DFT results

Calculations on a Zn atom (bonded to 4 O; 3.95 Å from the defect) at an O vacancy (charge 0; the missing O was bonded to 2 In, 1 Ga and 1 Zn; nearest metals Zn at 1.5 Å, In at 1.9 Å, Ga at 2.1 Å, In at 3.0 Å and Ga at 3.6 Å) in amorphous InGaZnO4 (cooled at 3 K/ps) with r2SCAN (remark: not checked against measurements; a learned potential made the glass; includes a lasting rearrangement of the glass; with the core hole its sign may differ) yield an initial-state Zn 1s core-level shift (CLS) from the mean Zn binding energy in the defect-free film of 0.53 eV and a Zn 1s binding energy shift without final-state effects, relative to the same atom in the absence of the defect of 0.27 eV.